Formula & System & Functional & Remark & Transition-state energy referenced to the vapor-phase reactant [eV] \\
\hline
H abstraction from CH$_{3}$CH$_{2}$I* forming CH$_{2}$CH$_{2}$I* and H* on Mo(110) functionalized with 2.3 acac per nm² & 1.75 nm² cell, acac: acetylacetonate & optB88-vdW//rev-vdW-DF2 & the same calculation in rev-vdW-DF2 missed its lab check on clean surfaces' barriers; the layer has a lower arrangement that the search missed; the path may rise further; any barrier to entering the layer is left out; only an estimate, as no saddle converged; a reactant or product has no intact minimum; further bonds break past the saddle & -0.55 \\